amorphous InGaZnO4 with 6.9 OH per nm², surface Ga atom (bonded to 4 O, and to N of the adsorbate; 2.3 Å below the adsorbate-free surface's top heavy atom) beside intact adsorbed NH3, coverage 0.86 per nm² | HSE06 ΔSCF on r2SCAN+rVV10 geometries (remark: its lab check passed, but had no case like this; one small patch, and a learned potential made the glass; the surface is metastable, as it has a lower form) | Ga 2p3/2 BE shift from the substrate signal: 0.54 eV
bare (10-10) face of GaN, surface Ga atom (bonded to 3 N, and to S of the adsorbate; 0.1 Å above the adsorbate-free surface's top heavy atom) beside reacted H2S (split into SH (on Ga) and H (on N)), adsorbate coverage of 1.01 per nm² | r2SCAN ΔSCF on r2SCAN+rVV10 geometries (remark: its lab check passed, but had no case like this; other products may be lower) | Ga 2p3/2 BE shift from the substrate signal: 0.41 eV | Ga 2p3/2 CLS in the initial-state approximation, relative to the substrate peak: 0.25 eV | final-state (screening) contribution to the Ga 2p3/2 binding energy shift from the substrate line: 0.16 eV